Simulation summary

## Ba2PbO3 (P2, no. 3)
r²SCAN with spin-orbit coupling results
Rashba parameter at the conduction band minimum (r2SCAN): 1.03 eV Å
fraction of the CBM spin texture along a single axis (r2SCAN): 99 %
overall proportion of CBM spin polarization along one axis from r2SCAN: 99 %
ΔE_valley (VBM, r2SCAN): 0.000 meV

## Pb3SnSe3I2 (P3m1, no. 156)
r²SCAN with spin-orbit coupling results
Rashba parameter at the conduction band minimum (r2SCAN): 0.96 eV Å
fraction of the CBM spin texture along a single axis (r2SCAN): 50 %
overall proportion of CBM spin polarization along one axis from r2SCAN: 50 %
ΔE_valley (VBM, r2SCAN): 0.000 meV

## chalcopyrite copper gallium telluride (I-42d, no. 122)
r²SCAN with spin-orbit coupling results
Rashba parameter at the conduction band minimum (r2SCAN): 0.00 eV Å
ΔE_valley (VBM, r2SCAN): 0.000 meV

## HgInTe2Br (Pmn2_1, no. 31)
r²SCAN with spin-orbit coupling results
Rashba parameter at the conduction band minimum (r2SCAN): 0.83 eV Å
fraction of the CBM spin texture along a single axis (r2SCAN): 85 %
overall proportion of CBM spin polarization along one axis from r2SCAN: 85 %
ΔE_valley (VBM, r2SCAN): 0.000 meV

## Hg3In2Se6 (C2)
r²SCAN with spin-orbit coupling results
Rashba parameter at the conduction band minimum (r2SCAN): 0.22 eV Å
αR (VBM, r2SCAN): 0.06 eV Å
ΔE_valley (VBM, r2SCAN): 0.000 meV

## RbAl3Te5 (Cm, no. 8)
r²SCAN with spin-orbit coupling results
Rashba parameter at the conduction band minimum (r2SCAN): 0.24 eV Å
fraction of the CBM spin texture along a single axis (r2SCAN): 73 %
overall proportion of CBM spin polarization along one axis from r2SCAN: 73 %
ΔE_valley (VBM, r2SCAN): 0.000 meV

## gallium(III) selenide (C222_1, no. 20)
r²SCAN with spin-orbit coupling results
Rashba parameter at the conduction band minimum (r2SCAN): 0.13 eV Å
fraction of the CBM spin texture along a single axis (r2SCAN): 57 %
overall proportion of CBM spin polarization along one axis from r2SCAN: 57 %
ΔE_valley (VBM, r2SCAN): 0.000 meV

## alpha-formamidinium tin iodide (Amm2, no. 38)
r²SCAN with spin-orbit coupling results
Rashba parameter at the conduction band minimum (r2SCAN): 1.06 eV Å
αR (VBM, r2SCAN): 1.41 eV Å
ΔE_valley (VBM, r2SCAN): 0.000 meV